GGA-PBEsol predicts that the band of the antisymmetric Si-O stretch of OH bonded to Si (mixed with the Si-O stretch of O bonded to Hf and Si; 2 modes per cell) at the reacting site before the step O-H* + (O)2Hf(NEtMe)2* → (O)3Hf(NEtMe)* + HNEtMe (earlier: Hf(NEtMe)4 binds at O-H and loses NEtMe as HNEtMe, then the grafted group loses NEtMe as HNEtMe to another O-H) on amorphous SiO<sub>2</sub> surface model (OH coverage = 4.1 nm⁻²) (slab model with a cell area of 1.5 nm²) (remark: not checked against measurements; one small patch, and a learned potential made the glass; rough, from few k-points) has an in-plane IR intensity per cell (x + y) of 270 km/mol. r2SCAN+rVV10 gives MoO<sub>2</sub>Cl<sub>2</sub> adsorbed on a clean amorphous HfO<sub>2</sub> surface (non-dissociative adsorption, θ = 0.84 nm⁻²) (remark: one small patch, and a learned potential made the glass) a surface deformation energy of 1.81 eV, an adsorbate distortion energy of 2.44 eV, an E<sub>int</sub> between the deformed adsorbate and surface of -7.33 eV, a nonlocal correlation contribution to the adsorption energy (dispersion) of -0.44 eV, a change in zero-point energy upon adsorption of 0.04 eV and a maximum adsorbate vibrational wavenumber (harmonic approximation) of 1039 1/cm.